Calculated properties

[r²SCAN+rVV10] β-ZrF₄(100) surface, reaction Zr* + CH3CN(g) → Zr(CH3CN)* at a top Zr atom (originally bonded to 6 F), periodic surface cell, 1.54 nm² in area (remark: not checked against measurements): reaction energy ΔE for taking up the ligand = -1.58 eV
[r²SCAN on r²SCAN+rVV10 geometries] α-cristobalite SiO₂(101) surface with 4.9 single silanol groups per nm², C atom (in C4H10AlO4; bonded to 3 H and C; one of 2 alike) of the adsorbed product of the step O-AlMe(OiPr)* + O3 → O-Al(OiPr)(OOOMe)* (earlier: AlMe2(OiPr) monomer binds at O-H and loses Me as CH4), adsorbed at an areal density of 0.61/nm² (remark: the product may have lower forms): ground-state q_Bader(C) = 0.07 e, C Bader charge (core-hole state, incl. hole charge) = -1.10 e, number of electrons gained by the adsorbate on core-hole formation from Bader analysis, which overestimates the charge transfer = 0.06, highest minus lowest initial-state C 1s core-level shift (CLS) among like atoms = 0.06 eV
[rev-vdW-DF2] (2×1) Si(001) with H termination everywhere else, band of the Ge-N stretch of NH2 bonded to Ge (mixed with the wag of NH2 bonded to Ge; the lower in wavenumber of 2 such; one mode per cell) at the reacting site after the step NH3(g) → NH2* + H* (at the two atoms of one dimer (bare Ge and bare Ge)), computational cell 2.4 nm² in area (remark: not checked against measurements; the product may have lower forms): IR band intensity per simulation cell (electric field along the surface normal) = 41 km/mol
[DFT-PBEsol] non-polar orthorhombic (Pbcn) HfO2 with Ti on 6.25% of the cation sites, stress-free, one quasi-random Hf30Ti2O64 cell (remark: not checked against measurements): calculated E_g (counting any defect levels) = 3.58 eV
[r²SCAN-D4//ωB97X-D3(BJ)] gas-phase ion-pair dissociation e⁻ + GaBr₃(CO) → GaBr₂(CO)⁺ + Br⁻ + e⁻ (remark: not checked against measurements): thermodynamic threshold energy at 0 K = 7.63 eV
[HSE06 on r²SCAN geometries] amorphous In-Ga-Zn oxide (In:Ga:Zn = 4:1:1), In atom (bonded to 5 O; to 6 O without the defect; 2.36 Å from the defect) at an O vacancy (charge +2; the missing O was bonded to 3 In and 1 Zn; nearest metals In at 2.4 Å, In at 2.4 Å, In at 2.5 Å, Zn at 2.5 Å and Zn at 3.2 Å) (remark: such values missed their lab check, which had only other elements; a learned potential made the glass): indium-115 quadrupolar coupling C_Q = 298 MHz
[r²SCAN+rVV10] I adsorbed on clean Cu(110), coverage 8.4 nm⁻², periodic surface cell, 0.72 nm² in area (remark: a rebuilt layer, which a real surface needn't reach; from a provisional projection): arithmetic mean of the I-Cu ICOHP over added I atoms bonded to 2 Cu = -1.49 eV, average I–Cu ICOBI of added I atoms coordinated to 2 Cu = 0.25
[rev-vdW-DF2] CNH₂* on Si-terminated HfSi(210) (cell axes b < c < a) (remark: this method missed its lab check): ΔE_f (vs. CH₄(g), NH₃(g), H₂(g)) = 1.18 eV
[DFT-r2SCAN] In-Zn-O in the amorphous phase (In:Zn at. ratio 5:1), In atom (bonded to 5 O at 2.06 to 2.34 Å), quenched sample no. 2, free of defects (remark: such values missed their lab check, which had only other elements; a learned potential made the glass; the sign means little, as η is near 1): indium-115 quadrupolar coupling C_Q = -220 MHz, quadrupole asymmetry parameter η = 0.96
[PBEsol + Boltzmann transport with a constant relaxation time] Ru₂BaP₂ (I4/mmm), cell and coordinates from the r²SCAN meta-GGA (remark: the same calculation in r2SCAN missed its lab check on Hall coefficients for a constant mean free path): ordinary low-field Hall coefficient R_H for B ∥ a at 295 K (negative for electrons) = 4.54 ×10⁻¹⁰ m³/C, low-field ordinary Hall coefficient R_H at 295 K for B ∥ c = -6.40 ×10⁻¹⁰ m³/C, 295 K ordinary Hall coeff. (low field, avg. over directions, − for electrons, + for holes) = 0.895 ×10⁻¹⁰ m³/C
[DFT-r2SCAN] heavily boron-doped silicon (Fd-3m, 3.12% of sites substituted, 1.5×10²¹ cm⁻³), periodic dopants in charge state q = 0, undoped lattice parameters from r2SCAN, w/o SOC (remark: not checked against measurements): ε_v − ε_F = 0.396 eV, energy difference between the conduction band edge and the Fermi level (E_c − E_F) = 1.158 eV
[DD-PBE0 on HSE06 geometries] alpha-Al₂O₃, (V_Al–F_O) defect complex, charge -1, spin 1/2, about C1 symmetry, nucleus: Al with 6 O at 1.75 to 2.08 Å, 1.94 Å from the atom with the most spin: ²⁷Al nuclear quadrupole coupling constant (NQCC) = -6.36 MHz, net spin within the atom's Voronoi cell = -0.006 electrons